1. Tl<sub>2</sub>GaTi(AsO<sub>4</sub>)<sub>3</sub> (P2<sub>1</sub>3): HSE06 calculated band gap 4.11 eV
2. MgS (F-43m): HSE06 calculated band gap 4.55 eV